Calculated properties

a cubic GaAs(110)/rhombohedral CuInO2(11-20) stack, fit 2 was studied in r2SCAN+rVV10 with HSE06 band edges, where its valence offset (film less substrate) equals 0.894 eV and its conduction offset (film less substrate) equals 0.513 eV.
Within r2SCAN+rVV10, P4/nmm PbClF(001) on P4mm BaTiO3(100) is found to have a work of separation of 0.693 J/m², a shortest distance across of 2.61 Å and an interface dipole of -0.550 eV.